a free-standing (111) film of 2 cation layers cut from polar orthorhombic (Pca21) Hf0.5Zr0.5O2, polar axis c, Hf and Zr in alternate planes, in-plane lattice relaxed, with areas as cut, bare, faces named by its polarization as cut by HSE06 on r²SCAN+rVV10 geometries (remark: not checked against measurements; the film left that phase as it relaxed, and what it became depends on the search; the k-mesh can miss a band edge) => ionization energy (IE) of the surface toward which the polarization points 8.14 eV, IE of the P⁻ face 8.55 eV, electron affinity of the positive polar surface 2.29 eV, EA of the negatively polarized surface 2.70 eV, calculated band gap (counting any surface states) 5.85 eV
unsupported (010) nanosheet comprising 8 cationic layers of orthorhombic Pbcn-HfO$_{2}$, Miller indices referred to a 4.9 × 5.7 × 5.2 Å cell, clean surface by one-shot HSE06 on r²SCAN+rVV10 orbitals and geometries (remark: this method missed its lab check; the k-mesh can miss a band edge) => ionisation energy I from bulk E$_{v}$ (mean of top and bottom faces) 8.56 eV
isolated slab with 8 metal-atom layers built from bulk ferroelectric Pca21 ZrO$_{2}$ in the (110) orientation, polar axis along c, 3 O replaced by NH on each surface per 37 Å² cell by r²SCAN+rVV10 (remark: not checked against measurements; sensitive to the arrangement of H; the k-mesh can miss a band edge) => higher of the two faces' vacuum levels minus the valence band edge energy 5.33 eV, ionization energy of the surface with the lower vacuum level 4.88 eV, electron affinity of the surface with the higher vacuum level 1.72 eV, electron affinity of the surface with the lower vacuum level 1.26 eV, calculated band gap (counting any surface states) 3.61 eV
isolated slab with 6 metal-atom layers built from bulk ferroelectric Pca21 HfO$_{2}$ in the (001) orientation, polar axis c, 1×2 cell, with 2 × (OH⁻ added on the positive face and H⁺ added on the negative face), doped with 1 Ce for Hf per 52 Å² cell, dopants in the middle layers by r²SCAN+rVV10 (remark: not checked against measurements; includes a lasting rearrangement of the host; sensitive to the arrangement of H; the k-mesh can miss a band edge) => ionization energy (IE) of the surface toward which the polarization points 6.90 eV, IE of the P⁻ face 5.62 eV, electron affinity of the positive polar surface 4.79 eV, EA of the negatively polarized surface 3.51 eV, calculated band gap (counting any surface states) 2.11 eV
8-cation-layer rutile (P42/mnm) SnO$_{2}$(110) slab in vacuum, bare surfaces by one-shot HSE06 on r²SCAN+rVV10 orbitals and geometries (remark: not checked against measurements; the k-mesh can miss a band edge) => average ionization potential of the two surfaces 8.62 eV
free-standing (101) slab of tetragonal (P42/nmc) Hf$_{0.5}$Zr$_{0.5}$O$_{2}$ with 6 cation layers, indexed on a 3.6 × 3.6 × 5.2 Å cell, Hf and Zr in alternate planes, bare, doped with 2 La for Hf and 1 O vacancy per 45 Å² cell, dopants in the outermost cation layer by r²SCAN+rVV10 (remark: not checked against measurements; the doped film is only metastable; the k-mesh can miss a band edge) => E$_{vac}$ − E$_{VBM}$ at the surface closest to the dopants 6.69 eV, VBM depth below the far-side vacuum level 7.15 eV, electron affinity of the surface near the dopants 2.35 eV, depth of the conduction band minimum below the vacuum level of the far face 2.81 eV, calculated band gap (counting any surface states) 4.34 eV
unsupported 6-cation-layer slab model of the brookite TiO$_{2}$ (001) surface, Miller indices referred to a 9.2 × 5.4 × 5.1 Å cell, NH substituted for O, 2 per 50 Å² surface cell on each side by r²SCAN+rVV10 (remark: not checked against measurements; sensitive to the arrangement of H; the k-mesh can miss a band edge) => average ionization potential of the two surfaces 6.81 eV, χ (mean of both faces) 4.01 eV, calculated band gap (counting any surface states) 2.80 eV
free-standing (101) slab of tetragonal (P42/nmc) HfO$_{2}$ with 6 cation layers, indexed on a 3.6 × 3.6 × 5.2 Å cell, bare, doped with 1 Si for Hf per 45 Å² cell, dopants in the middle layers by one-shot HSE06 on r²SCAN+rVV10 orbitals and geometries (remark: not checked against measurements; the k-mesh can miss a band edge) => higher of the two faces' vacuum levels minus the valence band edge energy 7.81 eV, ionization energy of the surface with the lower vacuum level 7.70 eV, electron affinity of the surface with the higher vacuum level 2.23 eV, electron affinity of the surface with the lower vacuum level 2.12 eV, calculated band gap (counting any surface states) 5.58 eV
a free-standing (110) film of 10 cation layers cut from rock salt (Fm-3m) MgO, 2×2 cell, with 5 H2O taken up on each face per 50 Å² cell by one-shot HSE06 on r²SCAN+rVV10 orbitals and geometries (remark: this method missed its lab check; some molecules are loosely bound and turn easily; sensitive to the arrangement of H; the k-mesh can miss a band edge) => ionisation energy I from bulk E$_{v}$ (mean of top and bottom faces) 7.49 eV
unsupported (110) thin film of fluorite-structured CeO$_{2}$ (Fm-3m) with 8 cation layers, bare surfaces by HSE06 on r²SCAN+rVV10 geometries (remark: not checked against measurements; the k-mesh can miss a band edge) => average ionization potential of the two surfaces 5.63 eV, χ (mean of both faces) 2.60 eV, calculated band gap (counting any surface states) 3.03 eV
a free-standing (10-10) film of 6 cation layers cut from wurtzite (P63mc) AlN, 2×1 cell, with 1 H2O taken up on each face per 31 Å² cell by r²SCAN+rVV10 (remark: not checked against measurements; sensitive to the arrangement of H; the k-mesh can miss a band edge) => average ionization potential of the two surfaces 4.41 eV, χ (mean of both faces) 1.19 eV, calculated band gap (counting any surface states) 3.23 eV
free-standing (0001) film of 4 cation layers cut from hexagonal (P-3m1) La2O3, Miller indices referred to a 3.9 × 3.9 × 6.1 Å cell, clean surface by one-shot HSE06 on r²SCAN+rVV10 orbitals and geometries (remark: this method missed its lab check; the k-mesh can miss a band edge) => ionisation energy I from bulk E$_{v}$ (mean of top and bottom faces) 6.40 eV